Crystal & Symmetry & Method & Result \\
\hline
Y$_{2}$MoO$_{5}$ & Pnma, #62 & r²SCAN+U & electron mass (along b) 1.2 m_e; electron mass (along c) 2.5 m_e; electron mass (along a) 6.2 m_e \\
CuSnGeTe$_{3}$ & P2$_{1}$/m, #11 & r²SCAN+rVV10 & volume 27.1 Å³ per atom \\
AgMn(SeO4)2 & P-1 & r²SCAN & field gradient Vzz (Ag) 4.25 ×10²¹ V/m²; field gradient's asymmetry (Ag) 0.53; field gradient Vzz (Mn) -4.94 ×10²¹ V/m²; field gradient's asymmetry (Mn) 0.13; quadrupole coupling size (Mn) 39.4 MHz; highest NQR line (Mn) 11.8 MHz \\
VMnPd3 & C2/c & r²SCAN & mean Bader charge (V) 1.10 e; mean Bader charge (Mn) 0.75 e; mean Bader charge (Pd) -0.62 e \\
RbCeCdTe3 & Cmcm & r²SCAN+rVV10 & volume 36.9 Å³ per atom \\
V$_{2}$WRu$_{3}$ & P4/mmm, #123 & r²SCAN & states at the Fermi level 0.83 per eV per atom \\
SrTi$_{2}$Pt$_{2}$ & I4/mmm, #139 & r²SCAN & absorption of a small sphere in water (400 to 700 nm) 20 μm²/μm³; absorption of a small sphere in water (700 to 1350 nm) 7.6 μm²/μm³ \\
NaCa$_{2}$MnBr$_{8}$ & P2/m, #10 & r²SCAN+U+rVV10 & energy above hull 71 meV/atom; density 3.69 g/cm³ \\
C$_{4}$H$_{8}$N$_{10}$O$_{2}$ & P-1, #2 & r²SCAN+rVV10 & hole mass (at 18° from [10−1]) 29 m_e \\
HfNiAl2 & P4/mmm & r²SCAN & interband ε2 (3 eV) 15; interband ε2 (5 eV) 11 \\
PbHg3F8 & Pm-3m & r²SCAN & calculated band gap 2.03 eV \\
Na2H2Te & C2/c & r²SCAN & electron mass (at 2° from the normal to the ab plane) 0.31 m_e; electron mass (along b) 0.33 m_e; electron mass (at 2° from a) 0.49 m_e \\